Simulation summary

| formula | space group | case | method | remark | energy per atom referenced to the Pnma structure [meV/atom] |
|---|---|---|---|---|---|
| BiF3 | P63/mmc | - | GGA-PBE | - | 61.50 |
| β-PbF2 | - | initially fluorite-type | GGA-PBE | doubtful: it includes the strain energy of another functional's geometry | -25.87 |
| Ca2SiO4 | P63mc | - | r²SCAN | - | 237.5 |
| HfSi | F-43m | - | GGA-PBE | - | 1328 |
| NiSi | Pmmn | - | GGA-PBEsol | doubtful: it includes the strain energy of another functional's geometry | 43.76 |
| rock-salt HgO | - | - | DFT-LDA | doubtful: it includes the strain energy of another functional's geometry | 124.3 |